DFT results

DFT (r2SCAN) run on Tc₂Al in I4/mmm finished: intermediate-to-maximum principal plasma frequency ratio = 1, solar absorptance of a flat surface = 45 %, visible light transmittance of a film 10 nm thick = 14 %, −Re(ε)/Im(ε) at a wavelength of 350 nm = 0.26, R(350 nm) = 66 %, polarization-dependent reflectance difference (350 nm) = 8 points
DFT (r2SCAN) run on PrRu₂Al₁₀ in Cmcm finished: intermediate-to-maximum principal plasma frequency ratio = 0.98, solar absorptance of a flat surface = 43 %, visible light transmittance of a film 10 nm thick = 14 %, −Re(ε)/Im(ε) at a wavelength of 532 nm = 0.00, R(532 nm) = 57 %, polarization-dependent reflectance difference (532 nm) = 5 points
r2SCAN+rVV10 run on Ca3LaIn4 in R-3m finished: intermediate-to-maximum principal plasma frequency ratio = 0.93, solar absorptance of a flat surface = 37 %, −Re(ε)/Im(ε) at a wavelength of 300 nm = 0.51
DFT (r2SCAN) run on TaRhGe in Pnma finished: intermediate-to-maximum principal plasma frequency ratio = 0.85, solar absorptance of a flat surface = 44 %, visible light transmittance of a film 200 nm thick = 0.00 %, −Re(ε)/Im(ε) at a wavelength of 555 nm = 0.00, R(555 nm) = 54 %, polarization-dependent reflectance difference (555 nm) = 11 points
DFT (r2SCAN) run on NbW₅ in Cmmm finished: intermediate-to-maximum principal plasma frequency ratio = 0.99, solar absorptance of a flat surface = 37 %, visible light transmittance of a film 10 nm thick = 19 %, −Re(ε)/Im(ε) at a wavelength of 633 nm = 0.04, R(633 nm) = 58 %, polarization-dependent reflectance difference (633 nm) = 1 points
r2SCAN+rVV10 run on PbSn3 in P-4m2 finished: intermediate-to-maximum principal plasma frequency ratio = 1, solar absorptance of a flat surface = 53 %, visible light transmittance of a film 10 nm thick = 31 %, −Re(ε)/Im(ε) at a wavelength of 1550 nm = 0.00, R(1550 nm) = 54 %, polarization-dependent reflectance difference (1550 nm) = 1 points
DFT (r2SCAN) run on Y2Mo3Si4 in P21/c finished: intermediate-to-maximum principal plasma frequency ratio = 0.97, solar absorptance of a flat surface = 48 %, visible light transmittance of a film 200 nm thick = 0.00 %, −Re(ε)/Im(ε) at a wavelength of 555 nm = 0.00, R(555 nm) = 48 %, polarization-dependent reflectance difference (555 nm) = 6 points
DFT (r2SCAN) run on Sn₄SbTe₃ in R3̄m finished: intermediate-to-maximum principal plasma frequency ratio = 0.98, solar absorptance of a flat surface = 30 %, visible light transmittance of a film 10 nm thick = 11 %, −Re(ε)/Im(ε) at a wavelength of 633 nm = 0.77, R(633 nm) = 77 %, polarization-dependent reflectance difference (633 nm) = 0 points